DFT results

## H atom transfer from adsorbed CHNH2 to the Si-terminated CoSi2(111) surface, leaving CNH2*
rev-vdW-DF2 results
remark: not checked against measurements
energy change of the surface reaction, each species adsorbed on its own: 0.06 eV

## Si(111) surface with Cl termination, reaction H2(g) + Cl* → H* + HCl(g) (exchange with a surface group; the two bonds swap partners) at a surface Si atom, 1.15 nm² simulation cell
HSE06-D3(BJ)//r²SCAN+rVV10 results
remark: not checked against measurements; a higher saddle may lie on the way
forward reaction barrier from the adsorbed state: 2.28 eV
apparent barrier referenced to separated reactants: 2.24 eV
reverse barrier from the adsorbed products: 1.72 eV

## amorphous InGaZnO4 with 6.9 OH per nm², surface Ga atom (bonded to 4 O; 4.7 Å below the adsorbate-free surface's top heavy atom) beside intact adsorbed TaCl5, coverage 0.86 per nm²
r²SCAN+rVV10 results
remark: one small patch, and a learned potential made the glass; the surface is metastable, as it has a lower form; at best metastable, as a reacted form is lower; a bond of the surface opens
minimum bond distance r_min(Ga–O): 1.86 Å
d_max(Ga–O): 1.87 Å

## cleavage by aqueous OH⁻ of the Si–O bond in the PSG cluster model SiF3-OPO(OH)2, 3 added explicit waters, c(etchant) = 1 mol/L, along the associative path
LC-ωPBE-D3(BJ)/SMD//B3LYP-D4 results
remark: this method missed its lab check
ΔG of the reactant complex vs. separated reactants (25 °C): -86.9 kJ mol⁻¹
G(TS1) − G(separated reactants) for Si–O bond formation with H transfer at 25 °C: -80.7 kJ mol⁻¹
free energy ΔG of the reaction intermediate referenced to infinitely separated reactants (adduct, 25 °C): -131.7 kJ mol⁻¹
ΔG of TS2 vs. separated reactants (Si–O cleavage, 25 °C): -99.0 kJ mol⁻¹
Gibbs energy ΔG of the post-reactive complex relative to the reactants at infinite separation (25 °C): -129.4 kJ mol⁻¹